tetragonal AlMg$_{2}$CuSe$_{4}$ (I-42m)
functional: r2SCAN+rVV10
calculated direct gap E$_{g}$^dir: 1.94 eV

trigonal IrTl$_{2}$F$_{6}$ (P-3m1)
functional: DFT-HSE06
calculated direct gap E$_{g}$^dir: 2.05 eV

orthorhombic Ga$_{6}$La$_{4}$O$_{15}$ (Ima2)
functional: DFT-HSE06
calculated direct gap E$_{g}$^dir: 4.73 eV
calculated band gap including spin-orbit coupling: 4.72 eV

trigonal In$_{2}$TeO$_{6}$ (P321)
functional: DFT-HSE06
calculated direct gap E$_{g}$^dir: 3.09 eV

rhombohedral Al$_{4}$C$_{3}$ (R-3m)
functional: DFT-HSE06
calculated direct gap E$_{g}$^dir: 2.90 eV
ρ: 2.99 g/cc
ΔE vs. competing phases: -177 meV/atom
experiment: density 2.95 g/cm³ (D71)

rhombohedral SnLiCl$_{3}$ (R3c)
functional: DFT-HSE06
calculated direct gap E$_{g}$^dir: 4.74 eV
calculated band gap including spin-orbit coupling: 4.68 eV
ρ: 2.91 g/cc
ΔE vs. competing phases: 7 meV/atom

SrLuCuS3 (Cmcm)
functional: DFT-HSE06
calculated direct gap E$_{g}$^dir: 2.50 eV
calculated band gap including spin-orbit coupling: 2.26 eV

Ca2TmSbO6 (P21/c)
functional: DFT-HSE06
remark: 4f levels left out
calculated direct gap E$_{g}$^dir: 6.11 eV